- W(110) (clean surface), bis(ethylbenzene)molybdenum adsorbed on a full inhibitor layer of acetic acid (bound by AcOH → C2H3O2* + ½ H2; 7.4 per nm²), less one molecule per cell,, cell footprint 1.48 nm²: r2SCAN+rVV10 (remark: not checked against measurements) molecular adsorption energy (negative if bound) -0.63 eV
- β-Si3N4(0001) surface with OH and NH densities of 6.0 and 6.0 nm⁻², respectively, bis(ethylcyclopentadienyl)ruthenium adsorbed, cell footprint 1.50 nm²: r2SCAN+rVV10 (remark: not checked against measurements; the slab has a lower form) molecular adsorption energy (negative if bound) -0.90 eV